Simulation summary

With r²SCAN ΔSCF on r²SCAN+rVV10 geometries, we obtain for a surface Mo atom (bonded to H and 10 Mo, and to 2 C of the adsorbate; 0.2 Å above the adsorbate-free surface's top heavy atom) beside intact adsorbed (benzene)(1,3-cyclohexadiene)ruthenium on bare Mo(110) (coverage 0.89 per nm²) (remark: its lab check passed, but had no case like this; partly dissociated, with a bond stretched by over 18%) an EB(Mo 3d5/2) (EF = 0, calibrated to one experimental line) of 228.09 eV, a Mo 3d5/2 CLS relative to the substrate component of 0.19 eV, a Mo 3d5/2 CLS in the initial-state approximation, relative to the substrate peak of 0.30 eV and a ΔBE_final(Mo 3d5/2) vs. substrate peak of -0.11 eV.